Calculated properties

With a mean-field microkinetic model on rev-vdW-DF2 (worse than guessing on published processes), we obtain for thermal Mo ALD on Mo(110) with Mo((CH₃)₃CN)2(N(CH₃)₂)2 as the precursor and then H₂O as the co-reactant (doses: 10 Pa for 2 s then 100 Pa for 10 s, with 5 s purges) (remark: this model missed its lab check; the model has no sink for the precursor's carbon, so any that stays limits growth; saturation is unsure, as dense layers rebuild the surface; no growth of Mo, with solid MoC favoured; that may be false, as this functional puts deposition too far uphill) a net Mo GPC at 300 °C of 0.00 atoms/nm².
Calculations on gaseous ReCp(CO)2(NMe3) with PBE0-D3(BJ) yield a permanent electric dipole moment of 5.93 D, a highest occupied molecular orbital (HOMO) energy of -5.38 eV, a computed H-L gap of 4.92 eV, a zero-point vibrational correction of 594.1 kJ/mol, a S⦵(298 K) of 500 J/(mol K) and a harmonic frequency of the strongest IR band of 1960 cm-1.
Calculations on oxygen vacancy near the interface of germanium (001) with GeO₂ (at a depth of 4.9 Å in amorphous GeO₂ from interface 2, 2-fold coordinated by Ge) with HSE06 (remark: one site in one model) yield a total spin moment in charge state -2 of 0.00 Bohr magnetons and a shortest Ge-Ge distance across the vacancy in charge state -2 of 4.39 angstrom.
With r2SCAN+rVV10//rev-vdW-DF2, we obtain for the dissociation of adsorbed MoCl into adsorbed Mo and Cl on Si-terminated Mo₃Si(110) (remark: the same calculation in rev-vdW-DF2 missed its lab check) a forward barrier E_a,fwd, referenced to the adsorbed reactant of 1.10 eV.
Calculations on an In atom (bonded to 5 O; to 6 O without the defect; 3.13 Å from the defect) at interstitial H (charge +1; as a hydroxyl; nearest metals Zn at 2.5 Å, In at 2.7 Å, Zn at 2.7 Å, In at 2.8 Å and Zn at 2.8 Å) in a-InGaZnO (In:Ga:Zn = 3:1:1) with LAK on r2SCAN geometries (remark: such values missed their lab check, which had only other elements; a learned potential made the glass) yield a ¹¹⁵In quadrupolar coupling constant C_Q of 224 MHz.
Calculations on an O atom (bonded to 2 In, 1 Ga and 1 Zn; to 1 In, 1 Ga and 1 Zn without the defect; 3.67 Å from the defect) at an O vacancy holding one H (charge -1; as H on metal; the missing O was bonded to 1 In and 3 Zn; nearest metals In at 1.6 Å, In at 1.8 Å, Zn at 2.0 Å, Zn at 3.6 Å and In at 3.9 Å) in amorphous InGaZnO4 (cooled at 270 K/ps) with r²SCAN (remark: such values missed their lab check; a learned potential made the glass; metals trap two of the electrons, and in HSE06 such forms are almost never as stable as charge +1; includes a lasting rearrangement of the glass) yield a C_Q (e²qQ/h) of ¹⁷O of 4.10 MHz and an EFG asymmetry parameter η of 0.24.
Calculations on a Zn atom (bonded to 4 O at 1.94 to 2.07 Å) in a-InGaZnO (In:Ga:Zn = 3:1:2) (no defects, quench #6) with r2SCAN with semicore states (remark: such values missed their lab check; a learned potential made the glass) yield a ⁶⁷Zn NQCC (C_Q) of -16.3 MHz.
Calculations on the first transition state in the aqueous cleavage of the Sn-O bond of Sn(CH3)(OH)2-OSn(OH)2CH3 (a cluster model of a tin-oxo resist) by HF2⁻ with NH4⁺ (3 further explicit waters, etchant at 1 mol/L, its parts already together, a path on which the metal first binds the new group; at this point: Sn-F forms) with B3LYP-D4/C-PCM yield a Sn–O(leaving group) distance of 1.988 angstrom, an imaginary frequency magnitude of 60 cm-1, an internuclear distance of the nascent Sn–F bond of 3.221 angstrom and an angle between the incoming and leaving groups at the reaction center of 84 °.
Calculations on the aqueous cleavage of the Si-O bond of Si(OH)2F-OSi(OH)3 (a cluster model of SiO2) by NH2O⁻ (3 further explicit waters, etchant at 1 mol/L, associative path) with ωB97M-V/SMD//B3LYP-D4 (remark: this method missed its lab check; the change with temperature is unreliable) yield an overall free-energy barrier ΔG‡ (80 °C, largest climb from the reactants or any earlier minimum) of 54.8 kJ/mol and a log10 of the Eyring rate constant per bond (s⁻¹) at 80 °C and 1 M etchant of 4.8.
With r2SCAN-D4//PBE0-D3(BJ), we obtain for the gas-phase reaction Al(CH3)2I → Al(CH3)I + CH3 (remark: not checked against measurements) a molar enthalpy of reaction at 298 K of 313.2 kJ/mol.
Calculations on a short-circuited thin-film capacitor of (001)-oriented P4mm BaTiO₃ contacted by the SrO planes of two SrRuO₃(001) electrodes (TiO₂-terminated film of 21 cation planes, cubic perovskite SrRuO₃ electrodes coherently strained to the film, sharp interfaces, monodomain) with spin-polarized r2SCAN+rVV10 on geometries relaxed without spin (remark: the same calculation in r2SCAN+rVV10 missed its lab check; includes any change in the interface's bonding) yield a change in electron barrier height on polarisation reversal (pointing away from the electrode minus towards it) of 0.88 eV.
With rev-vdW-DF2//r2SCAN+rVV10, we obtain for the reaction Si3H8(g) → SiH(SiH3)2* + H* (dissociative adsorption) at two neighbouring rebonded atoms at a step's foot (bare Si and bare Si) on clean Si(001)-2×1 with rebonded SB steps (4.73 nm² cell) (remark: not checked against measurements; other bonds change too; the steps were kept buckled, though a level form with spins is lower in some methods) a precursor-state adsorption energy before reaction (negative = bound) of -0.86 eV.
Calculations on AlHCl₂ adsorbed on the (100) facet of RuAl with Al as the terminating layer with rev-vdW-DF2 (remark: this method missed its lab check on binding energies) yield a harmonic ΔG_ads at 200 °C, 10 Pa of -1.16 eV, a harmonic ΔG_ads at 300 °C, 10 Pa of -0.89 eV and a harmonic ΔG_ads at 400 °C, 10 Pa of -0.63 eV.
With ωB97X-D3(BJ), we obtain for gaseous GeCl2(CO)⁺ (doublet, cation of: carbonyldichlorogermanium) a stockholder (Hirshfeld) charge on Ge of 0.58 e, a Hirshfeld partial charge on each chlorine atom of 0.04 e, a total Hirshfeld charge of the carbon monoxide ligand of 0.33 e, an unpaired spin population on germanium from Hirshfeld analysis of 0.58, a Hirshfeld spin density on each chlorine atom of 0.17 and a spin population (Hirshfeld) of coordinated CO of 0.07.
Calculations on SiI₃CH₂CHCH₂(ads) → CH₂CHCH₂(ads) + SiI₃(ads) on IrSi(011) with Si termination, axes b < a < c with rev-vdW-DF2 (remark: not checked against measurements) yield a ΔE_rxn (species adsorbed separately) of -1.44 eV.
Calculations on Mo(HCl)(NH₂)Cl₂/β-Mo₂N(001) (mixed Mo/N termination) with optB88-vdW//rev-vdW-DF2 (remark: the same calculation in rev-vdW-DF2 missed its lab check; some starts fell apart, so it may be short-lived) yield a formation energy taking Mo(s), HCl(g), NH₃(g) and H₂(g) as the reference states of -4.64 eV.
With r²SCAN, we obtain for an O atom (bonded to 1 In, 1 Ga and 1 Zn; 2.97 Å from the defect) at interstitial H (charge -1; as H on metal; nearest metals In at 1.8 Å, In at 1.9 Å, Zn at 2.2 Å, Zn at 2.9 Å and Zn at 3.2 Å) in a-InGaZnO (In:Ga:Zn = 1:1:2) (remark: not checked against measurements; a learned potential made the glass; usually not the lowest form at this charge; includes a lasting rearrangement of the glass; without the cell's charged background, about 0.2 eV higher per unit of positive charge; with the core hole its sign may differ) an initial-state contribution to the O 1s binding energy shift from the average over O atoms in the defect-free film of -0.45 eV and an O 1s binding energy shift in the initial-state approximation, relative to the same atom without the defect of 0.15 eV.
Calculations on the reaction CH3* + O* → CH2* + OH* on W(110) with r2SCAN+rVV10//rev-vdW-DF2 (remark: the same calculation in rev-vdW-DF2 missed its lab check) yield a ΔE‡ from the separately adsorbed reactants of 1.47 eV.
With PBE0-D3(BJ)//ωB97X-D3(BJ), we obtain for the gas-phase dissociative ionization e⁻ + Hf(tBu)Cl3 → HfCl3⁺ + tBu + 2 e⁻ (remark: not checked against measurements) a 0 K thermochemical threshold energy of 10.60 eV.
Calculations on bis(ethylbenzene)molybdenum adsorbed on a full inhibitor layer of bis(dimethylamino)dimethylsilane (bound by SiMe2(NMe2)2 + H* → SiC4H12N* + C2H7N; 2.1 per nm²), less one molecule per cell, on amorphous SiO₂ with 4.1 OH/nm² (cell footprint 1.45 nm²) with r2SCAN+rVV10 (remark: one patch of a glass that a learned potential made; the reference layer relaxed to a lower form; the slab has a lower form) yield a min. d(H···H) between adsorbate and inhibitor of 2.04 angstrom, a Mo height of the precursor above the pristine layer's top heavy atom of 0.4 angstrom and a net Bader charge on the adsorbed molecule of 0.02 e.
Calculations on titanium at the hafnium position in polar orthorhombic HfO₂ (Pca2₁) (total magnetic moment 1 μB for q = +1 and 0 μB for q = 0) with r²SCAN (remark: the same atoms are lower as another defect; one charge would lose its carrier to a band; the host itself traps this carrier about as well; this method missed its lab check) yield an E(+1/0) - E_VBM of -0.10 eV and an E_CBM - E(+1/0) of 5.04 eV.
Calculations on the Lu–Hf pair (neutral atoms, isolated) (lowest-lying state found, measured from the free-atom dissociation limit) with scalar-relativistic LDA (remark: not checked against measurements) yield an interaction potential at an internuclear distance of 0.4 Å of 9714.8 eV, an interaction potential at an internuclear distance of 0.45 Å of 6725.7 eV, an interaction potential at an internuclear distance of 0.5 Å of 4764.1 eV, an interaction potential at an internuclear distance of 0.6 Å of 2440.4 eV, an interaction potential at an internuclear distance of 0.7 Å of 1303.6 eV and an interaction potential at an internuclear distance of 0.8 Å of 732.2 eV.
With r²SCAN, we obtain for silver at the magnesium position in rocksalt MgO (ground-state configuration in each charge state) (remark: the supercell may bias an open shell's anisotropy; not checked against measurements) a P_min (q = 0), lowest principal value of the elastic dipole tensor P_ij (P > 0 for expansion) of 6.0 eV, a P_2 (q = 0), elastic dipole tensor eigenvalue with P_1 ≤ P_2 ≤ P_3 (positive for expansion) of 6.0 eV and a largest eigenvalue of the defect force-dipole tensor at charge 0 (positive when the defect expands the lattice) of 12.9 eV.
Calculations on the dissociation of adsorbed CH₃CHCH₂ into adsorbed CH₃CCH₂ and H on the Al/Rh-terminated RhAl(110) surface with harmonic transition-state theory on rev-vdW-DF2 (remark: this method missed its lab check on barriers) yield a log10(k_f/s⁻¹) at 200 °C of 5.3, a log10(k_f/s⁻¹) at 300 °C of 6.6, a log10(k_f/s⁻¹) at 400 °C of 7.5, a log10 of the site-normalized backward rate constant in s⁻¹ at unit coverages, 300 °C of 8.9 and a log10 of the reaction probability per incident gas molecule at 300 °C of -2.1.